DFT results

Within r²SCAN, orthorhombic TlOCN in Ima2, No. 46 is found to have a magnetization M of 0.00 μ_B/atom.

orthorhombic CsRb3AuSb in Cmcm, No. 63 was studied in r²SCAN, where its magnetization M equals 0.00 μ_B/atom.

orthorhombic ZrNbAs in Pnma, No. 62 was studied in r²SCAN, where its magnetization M equals 0.00 μ_B/atom.

Within r2SCAN+rVV10, tetragonal RbSH in P4/nmm, No. 129 is found to have a magnetization M of 0.00 μ_B/atom.